{"formula": "K2TaNbO6", "sg": "P4/mmm", "case": "(210) surface", "xc": "r2SCAN meta-GGA", "specific surface energy [J m⁻²]": 1.17}
{"formula": "CaCdBe(SO4)F4", "sg": "Pmma", "case": "(211) surface", "xc": "r2SCAN meta-GGA", "specific surface energy [J m⁻²]": 0.51}
{"formula": "H4 Li2 O6 Te1(100) surface", "sg": "#1", "xc": "r2SCAN+rVV10", "specific surface energy [J m⁻²]": 0.50}
{"formula": "O4 Pt1 Rh1(10-1) surface", "sg": "#10", "xc": "r2SCAN meta-GGA", "specific surface energy [J m⁻²]": 1.24}